Calculated properties

Ga3AlP3Sb (Pmm2) / PET-OMAD-S (machine-learned potential) (remark: without LO-TO splitting) / top optical phonon: 411 cm⁻¹
AlCl3, freestanding sheet, under an in-plane biaxial strain of -2% / r²SCAN / mean distance to the nearest neighbour: 2.309 Å / height between the outermost atoms: 2.669 Å / shortest distance from Cl to its first shell of neighbours: 2.309 Å / longest distance from Cl to its first shell of neighbours: 2.309 Å
rhombohedral LiSbS3 (R3c, No. 161) / PET-MAD-S 1.6 (machine-learned potential) / lowest optical phonon at the zone centre (negative if imaginary): 104.2 cm⁻¹
Pb2SSe, sheet / r2SCAN+rVV10 (remark: doubtful) / hole mass (harmonic mean over directions): 0.226 m_e
trigonal CdGa2SnO6 (P-3m1, No. 164), under biaxial strain of +2% in the (0001) plane, other dimensions fixed / CHGNet 0.3.0+D3(BJ) (machine-learned potential) / energy relative to the unstrained cell: 8.849 meV/atom / mean in-plane stress, positive in tension: 5.816 GPa
tetragonal ordered HgSe0.5Te0.5 (P-4m2, No. 115) / GGA-PBEsol / lowest optical phonon at the zone centre (negative if imaginary): 18.44 cm⁻¹
SrPbTi2O6 (P4/mmm) / r²SCAN / energy of formation: -2.99 eV per atom
tetragonal Ca2TiSiO6 (P4/mmm, No. 123), ε_[110] = +0.5%, uniaxial / GGA-PBEsol / lattice constant a: 3.755 Å / lattice constant c: 7.327 Å / density: 4.052 g/cm³ / mean distance to the nearest neighbour: 1.965 Å / shortest distance from O to its first shell of neighbours: 1.715 Å / longest distance from O to its first shell of neighbours: 1.877 Å
trigonal Bi2SbTe3 (P-3m1, No. 164) / rSCAN (remark: doubtful: it includes the strain energy of another functional's geometry) / energy of formation: 0.00 eV per atom
orthorhombic HfZrPdPtSi2 (Pmc21, No. 26), ε_biax = +1.6% in the (010) plane / GGA-PBEsol / energy relative to the unstrained cell: 8.498 meV/atom / mean in-plane stress, positive in tension: 5.228 GPa
monoclinic Ta2NbPN2 (Pm, No. 6) / SevenNet-l3i5 (machine-learned potential) / volume: 13.4 Å³ per atom
B2 CoFe (Pm-3m) / r²SCAN (remark: doubtful: it includes the strain energy of another functional's geometry) / energy of formation: -0.22 eV per atom
trigonal AlB3N3As (P3m1, No. 156) / PBE+D3(BJ) / density: 4.197 g/cm³ / mean distance to the nearest neighbour: 1.704 Å / lattice constant a: 2.603 Å / lattice constant c: 11.89 Å / mean distance from the As site to its first shell of neighbours: 2.185 Å
tetragonal ordered Ba0.5Ca0.5WO4 (I-4, No. 82) / SCAN / calculated band gap: 4.72 eV
hexagonal WN (P-6m2, No. 187) / PW91 / density of states within about 0.2 eV of the Fermi level: 0.519 states/eV per atom / mean Fermi velocity: 7.013 10⁵ m/s
trigonal ordered Hg0.25Cd0.75S0.5Se0.5 (P3m1, No. 156), using the HgZn3S2Se2 cell parameters / HSE06@PBE / calculated smallest direct gap: 1.435 eV
orthorhombic ordered Ba0.5Ca0.5TiO3 (Imm2, No. 44), ε_[100] = -1%, uniaxial / rigid-ion Morse (force field) (remark: doubtful) / energy relative to the unstrained cell: 0.976 meV/atom / uniaxial stress, positive in tension: -2.582 GPa
trigonal CuAuO2 (P-3m1, No. 164) / GGA-PBE / density of states within about 0.2 eV of the Fermi level: 0.925 states/eV per atom / mean Fermi velocity: 2.147 10⁵ m/s
cubic Ba2SnPbO6 (Fm-3m, No. 225), ε_biax = -0.8% in the (110) plane / CHGNet 0.3.0 (machine-learned potential) / energy relative to the unstrained cell: 1.122 meV/atom / mean in-plane stress, positive in tension: -1.443 GPa
orthorhombic BaSnZr2O6 (Pmm2, No. 25) / GGA-PBE / mean electron mass: 0.78 electron masses
monoclinic ordered Lu2In2Al0.5Ga0.5N5 (Pm, No. 6) / GGA-PBE (remark: doubtful: it includes the strain energy of another functional's geometry) / energy of formation: -0.79 eV per atom
GaIn3N4 (P-43m) / GGA-PBE / energy of formation: 0.02 eV per atom
CdHgTe2 (Cm), Cm order with 39% unlike pairs / r²SCAN / energy of formation: -0.38 eV per atom
orthorhombic Fe2CoCu (Pmmm, No. 47) / PET-OMat-S (machine-learned potential) (remark: without LO-TO splitting) / top optical phonon: 279 cm⁻¹